r²SCAN run on rhombohedral Lu2Ru3Si in R-3m (remark: the magnetic order is undecided) finished: max. atomic moment = 0.62 Bohr magnetons, magnetisation μ0M = 0.20 T, magnitude of the spin polarization at the Fermi level = 28 %, energy advantage of parallel spin alignment over the best alternative arrangement = 2.1 meV per magnetic atom
PBEsol+U+V run on FeMoCl6 in R3, element: Mo finished: average U value from linear response theory = 4.15 eV, linear-response inter-site V averaged over the ligands = 0.53 eV, d character of the VBM (PBEsol+U+V) = 33 %
r²SCAN run on hexagonal HgMo3Se3 in P63/m finished: average volume per atom = 25.1 Å³ per atom
r²SCAN run on tetragonal GdPt4Cd2 in I4/mmm finished: E_f = -0.61 eV atom⁻¹
r²SCAN+rVV10 run on hexagonal Mn3SeS2 in P-62m finished: E_f = -1.04 eV atom⁻¹
r²SCAN run on tetragonal Hf2Os2Ir4B in I4/mmm finished: magnetic moment = 0.00 Bohr magnetons per atom
r²SCAN+U run on MnVO3 in I41/amd finished: average volume per atom = 14.8 Å³ per atom
r²SCAN run on ZrMn2 in P63/mmc finished: max. atomic moment = 3.40 Bohr magnetons, magnetisation μ0M = 0.00 T, magnitude of the spin polarization at the Fermi level = 0.0 %, energy advantage of parallel spin alignment over the best alternative arrangement = -150 meV per magnetic atom
optB86b-vdW run on Li2ErBiTe4 in R-3m finished: decomposition energy ΔEd (compound minus competing phases) = 3 meV/atom
r²SCAN+rVV10 run on Th7Te12 in P-6 finished: E_f = -1.46 eV atom⁻¹
r²SCAN run on KCaBiI6 in C2 finished: E_f = -1.22 eV atom⁻¹
r²SCAN+rVV10 run on orthorhombic Fe3Te in Pmmn finished: density = 7.23 g/cc, decomposition energy ΔEd (compound minus competing phases) = 59 meV/atom, cohesive energy of the solid = 4.31 eV atom⁻¹, density of states at the Fermi energy = 0.48 per eV per atom
r²SCAN+rVV10 run on orthorhombic AgTaI6 in C2221 finished: average volume per atom = 37.6 Å³ per atom
r²SCAN run on monoclinic BeHPO4·H2O in Cc finished: density = 2.18 g/cc, decomposition energy ΔEd (compound minus competing phases) = 8 meV/atom, cohesive energy of the solid = 4.77 eV atom⁻¹
r²SCAN run on tetragonal NaFeAs (sodium iron arsenide) in P4/nmm finished: density = 4.51 g/cc, decomposition energy ΔEd (compound minus competing phases) = -67 meV/atom, cohesive energy of the solid = 3.28 eV atom⁻¹
r²SCAN+rVV10 run on monoclinic Mn5Fe2S8 in C2 finished: magnetic moment = 0.33 Bohr magnetons per atom
HSE06 run on orthorhombic KAuTe in Pmma finished: calculated smallest direct band-gap energy Eg,dir = 2.13 eV
r²SCAN run on Li3Fe3Te2O12 in P1 finished: E_f = -1.60 eV atom⁻¹
r²SCAN run on tetragonal SrLaF4 in P4/mmm finished: max. atomic moment = 0.26 Bohr magnetons, magnetisation μ0M = 0.11 T, magnitude of the spin polarization at the Fermi level = 5 %, energy advantage of parallel spin alignment over the best alternative arrangement = 0.0 meV per magnetic atom
HSE06 run on monoclinic FeCr4VS8 in P2/m finished: calculated band gap = 1.71 eV
HSE06 run on NaTl2LuF6 in C2/m finished: calculated smallest direct band-gap energy Eg,dir = 5.64 eV, density = 6.85 g/cc, decomposition energy ΔEd (compound minus competing phases) = -8 meV/atom
r²SCAN+rVV10 run on Ac5SbSe4 in R-3m finished: average volume per atom = 32.6 Å³ per atom
r²SCAN run on orthorhombic Rb5NiO2 in Immm finished: calculated band gap = 0.00 eV
DD-r²SCANH run on CaCl2 in Fm-3m finished: calculated band gap = 7.96 eV; vs measured: CaCl2 (Pnnm): band gap = 10.5 eV (single crystal, XPS and quantum yield)